| formula | case | functional | remark | 0 K thermochemical threshold energy [eV] |
|---|---|---|---|---|
| the gas-phase dissociative electron attachment e⁻ + CHI2 → CHI⁻ + I | - | B2GP-PLYP-D3(BJ)//ωB97X-D3(BJ) | not checked against measurements | 0.84 |
| gas-phase EI fragmentation MoOCl(OH) + e⁻ → [MoO(OH)]⁺ + Cl + 2e⁻ | - | ωB97M-V//ωB97X-D3(BJ) | not checked against measurements | 12.21 |
| gas-phase EI fragmentation AsF$_{4}$ + e⁻ → [AsF$_{3}$]⁺ + F + 2e⁻ | - | ωB97M-V//ωB97X-D3(BJ) | not checked against measurements | 13.75 |
| the gas-phase dissociative ionization e⁻ + Hf(MeCp)Me → Hf(MeCp)⁺ + CH3 + 2 e⁻ | - | B2GP-PLYP-D3(BJ)//ωB97X-D3(BJ) | not checked against measurements; a ground state's spin is unsure | 8.91 |
| gas-phase ion-pair formation e⁻ + Ru(PhEt)(C4H6) → Ru(PhEt)⁻ + 1,3-C4H6⁺ + e⁻ | PhEt: ethylbenzene, ligand: butadiene | ωB97M-V//ωB97X-D3(BJ) | not checked against measurements | 11.92 |
| gas-phase dissociative electron attachment e⁻ + PhCF3 → Ph + CF3⁻ | parent molecule: trifluoromethylbenzene | PBE0-D3(BJ)//ωB97X-D3(BJ) | not checked against measurements | 3.04 |
| polar dissociation of an isolated TeI$_{2}$ molecule to TeI⁺ and I⁻ by electron impact | - | ωB97M-V//ωB97X-D3(BJ) | not checked against measurements | 6.94 |
| gas-phase dissociative ionization e⁻ + SiH3(OEt) → SiH2(OEt) + H⁺ + 2 e⁻ | - | ωB97M-V//ωB97X-D3(BJ) | not checked against measurements | 17.40 |
| polar dissociation of an isolated FeI$_{2}$(CO)$_{3}$ molecule to FeI(CO)$_{3}$⁺ and I⁻ by electron impact | - | PBE0-D3(BJ)//ωB97X-D3(BJ) | not checked against measurements; a ground state's spin is unsure | 6.46 |
| gas-phase ion-pair formation e⁻ + i-Si4H10 → SiH(SiH3)2⁻ + SiH3⁺ + e⁻ | - | CCSD(T)//ωB97X-D3(BJ) | not checked against measurements | 9.07 |
| polar dissociation of an isolated HNO molecule to NO⁺ and H⁻ by electron impact | - | CCSD(T)//ωB97X-D3(BJ) | not checked against measurements | 10.49 |
| gas-phase dissociative ionization e⁻ + GaMe(CF3) → Ga(CF3)⁺ + CH3 + 2 e⁻ | - | ωB97M-V//ωB97X-D3(BJ) | not checked against measurements | 9.80 |
| the gas-phase dissociative ionization e⁻ + MoCl3(NMe2) → MoCl3 + NMe2⁺ + 2 e⁻ | - | r2SCAN-D4//ωB97X-D3(BJ) | not checked against measurements; a ground state's spin is unsure; the ion is taken intact, though it has a lower isomer | 11.47 |
| polar dissociation of an isolated OsS$_{3}$ molecule to OsS$_{2}$⁺ and S⁻ by electron impact | - | ωB97M-V//ωB97X-D3(BJ) | not checked against measurements | 11.26 |
| the gas-phase dissociative electron attachment e⁻ + InMe(AsH3) → InMe⁻ + AsH3 | - | B2GP-PLYP-D3(BJ)//ωB97X-D3(BJ) | not checked against measurements | 0.07 |
| dissociative ionization of gaseous Ru(O$_{2}$CH)$_{3}$ to Ru(O$_{2}$CH)$_{2}$⁺ + O$_{2}$CH + 2e⁻ by electron impact | - | PBE0-D3(BJ)//ωB97X-D3(BJ) | not checked against measurements | 11.66 |
| gas-phase dissociative ionization e⁻ + Ru(allyl)(CO)3 → Ru(CO)3⁺ + allyl + 2 e⁻ | - | ωB97M-V//ωB97X-D3(BJ) | not checked against measurements | 9.85 |
| gas-phase dissociative ionization e⁻ + 4-MeOC6H4NH2 → C7H7O⁺ (SMILES COc1cc[c]cc1) + NH2 + 2 e⁻ | parent molecule: 4-methoxyaniline | r2SCAN-D4//ωB97X-D3(BJ) | a ground state's spin is unsure | 12.12 |
| ZnCl⁻ formation through loss of neutral NSi$_{2}$H$_{6}$ in DEA to gaseous ZnCl(NSi$_{2}$H$_{6}$) | - | CCSD(T)//ωB97X-D3(BJ) | not checked against measurements | 1.99 |
| polar dissociation of an isolated BF(OH) molecule to B(OH)⁺ and F⁻ by electron impact | - | PBE0-D3(BJ)//ωB97X-D3(BJ) | not checked against measurements | 11.51 |
| polar dissociation of an isolated WCl$_{3}$ molecule to WCl$_{2}$⁺ and Cl⁻ by electron impact | - | PBE0-D3(BJ)//ωB97X-D3(BJ) | not checked against measurements | 8.93 |
| gas-phase ion-pair formation e⁻ + Ga(MeCp)Me → GaMe⁺ + MeCp⁻ + e⁻ | - | ωB97M-V//ωB97X-D3(BJ) | not checked against measurements | 7.32 |
| electron-impact ion-pair formation from gas-phase GaCl$_{2}$(NH$_{2}$) yielding GaCl$_{2}$⁺ and NH$_{2}$⁻ | - | r2SCAN-D4//ωB97X-D3(BJ) | not checked against measurements | 11.20 |
| the gas-phase dissociative electron attachment e⁻ + GeH2Me → GeHMe + H⁻ | - | CCSD(T)//ωB97X-D3(BJ) | not checked against measurements | 1.66 |